DFT results

Calculations on Cr4Mo2O9 [#165] with r2SCAN+U yield a V/N of 10.4 A^3/atom.

With r²SCAN, we obtain for Cs2SrF4 [#139] a V/N of 23.9 A^3/atom.

Calculations on Ni6GeP2 [P-62m] with r²SCAN yield a V/N of 11.3 A^3/atom.

Calculations on Li2MgHfZrN4 [#160] with r²SCAN yield a V/N of 10.6 A^3/atom.

With r²SCAN, we obtain for Ag2AuSb [#63] a V/N of 20.7 A^3/atom.

With r²SCAN, we obtain for ScAsS [Pnma] a V/N of 19.8 A^3/atom.

With r2SCAN+rVV10, we obtain for K2SiAs2 [#72] a V/N of 29.0 A^3/atom.

With r²SCAN, we obtain for RhPd4ZnI [#123] a V/N of 17.3 A^3/atom.